formula; space group; case; theory; calculated direct band gap [eV]
NaBaLaCl₆; P3; -; r2SCAN; 4.343
LaScInN₃; P2/m; same cell size and shape as YScInN₃; HSE06; 1.130